Computed values

| crystal | space group | method | remark | result |
|---|---|---|---|---|
| Na6NpO6 | R-3 | r²SCAN+U | - | theoretical least direct gap 3.02 eV; theoretical band gap with spin-orbit coupling 2.72 eV |
| BaMn2O3 | Immm | GW (G0W0 from r²SCAN) | - | theoretical least direct gap 2.62 eV; theoretical band gap with spin-orbit coupling 2.34 eV; quasiparticle weight at valence top 0.71; quasiparticle weight at conduction bottom 0.80 |
| KRuBr6 | No. 216 | HSE06 | - | theoretical least direct gap 0.70 eV |
| C13H18ClNO2S | No. 2 | HSE06 | - | theoretical least direct gap 5.19 eV; theoretical band gap with spin-orbit coupling 5.15 eV |
| Sm2ReO5 | No. 85 | r2SCAN | 4f levels left out | theoretical least direct gap 1.13 eV; theoretical band gap with spin-orbit coupling 1.00 eV; theoretical least direct gap with spin-orbit coupling 1.00 eV |
| Pb2(CO3)(S2O3) | Pnma | HSE06 | - | theoretical least direct gap 4.09 eV; theoretical band gap with spin-orbit coupling 3.35 eV; theoretical least direct gap with spin-orbit coupling 3.60 eV |
| FrLiLa2O4 | No. 63 | HSE06 | - | theoretical least direct gap 4.55 eV; theoretical band gap with spin-orbit coupling 4.45 eV; theoretical least direct gap with spin-orbit coupling 4.45 eV |
| YAlS3 | R-3 | HSE06 | - | theoretical least direct gap 3.19 eV; theoretical band gap with spin-orbit coupling 2.96 eV |
| C13H13F3O2 | No. 2 | HSE06 | - | theoretical least direct gap 4.96 eV; theoretical band gap with spin-orbit coupling 4.96 eV |
| La2AuAlSe5 | Cmc21 | HSE06 | - | theoretical least direct gap 1.84 eV; theoretical band gap with spin-orbit coupling 1.75 eV; theoretical least direct gap with spin-orbit coupling 1.76 eV |
| AuIrTe2 | R-3m | HSE06 | - | theoretical least direct gap 1.94 eV; theoretical band gap with spin-orbit coupling 0.34 eV; theoretical least direct gap with spin-orbit coupling 1.76 eV |
| C17H20Br2O | P21 | HSE06 | - | theoretical least direct gap 3.54 eV; theoretical band gap with spin-orbit coupling 3.51 eV |
| C15H10F6S2 | No. 2 | HSE06 | - | theoretical least direct gap 3.67 eV; theoretical band gap with spin-orbit coupling 3.67 eV |
| C2H8Cl6CuNZr | No. 14 | HSE06 | - | theoretical least direct gap 3.66 eV; theoretical band gap with spin-orbit coupling 3.63 eV |
| AlC3NH8Cl2 | P-1 | HSE06 | - | theoretical least direct gap 7.22 eV; theoretical band gap with spin-orbit coupling 7.00 eV |
| BaGa2I8 | No. 12 | HSE06 | - | theoretical least direct gap 2.97 eV; theoretical band gap with spin-orbit coupling 2.62 eV; theoretical least direct gap with spin-orbit coupling 2.68 eV |
| C17H15ClN2O5 | No. 2 | r²SCAN+rVV10 | - | theoretical least direct gap 1.93 eV |
| Sr3Al2P4 | Pnnm | HSE06 | - | theoretical least direct gap 1.47 eV; theoretical band gap with spin-orbit coupling 1.47 eV |
| Na2VAs2 | No. 72 | HSE06 | - | theoretical least direct gap 0.97 eV |
| K2Sc2UTe6 | No. 12 | HSE06 | - | theoretical least direct gap 1.65 eV |
| CaCeFeN3 | No. 11 | HSE06 | - | theoretical least direct gap 1.09 eV |
| RbKTeO3 | P321 | r2SCAN | - | theoretical least direct gap 4.08 eV; theoretical band gap with spin-orbit coupling 3.88 eV |
| K4TiS4 | No. 137 | HSE06 | - | theoretical least direct gap 3.74 eV; theoretical band gap with spin-orbit coupling 3.74 eV |
| Rb2Pb(SeO3)2 | No. 166 | r2SCAN | - | theoretical least direct gap 3.93 eV; theoretical band gap with spin-orbit coupling 3.24 eV |
| perovskite-type RbNbO3 | Amm2 | HSE06 | - | theoretical least direct gap 4.65 eV; theoretical band gap with spin-orbit coupling 3.76 eV |
| Sr6Ni5O15 | R32 | HSE06 | - | theoretical least direct gap 2.39 eV |
| CuMgF4 | I4/mcm | HSE06 | - | theoretical least direct gap 5.42 eV |
| Ba2CaPd3O6 | Fmmm | HSE06 | - | theoretical least direct gap 3.15 eV; theoretical band gap with spin-orbit coupling 3.05 eV |
| chromium oxytrifluoride (CrOF3) | No. 76 | HSE06 | - | theoretical least direct gap 4.02 eV |
| C14H15BrN2O2 | C2 | r²SCAN+rVV10 | - | theoretical least direct gap 3.05 eV |
| SrAgO2 | C2/m | HSE06 | - | theoretical least direct gap 1.65 eV; theoretical band gap with spin-orbit coupling 1.56 eV |
| Cs2Ce2Se5 | No. 64 | HSE06 | - | theoretical least direct gap 1.15 eV; theoretical band gap with spin-orbit coupling 0.91 eV; theoretical least direct gap with spin-orbit coupling 0.91 eV |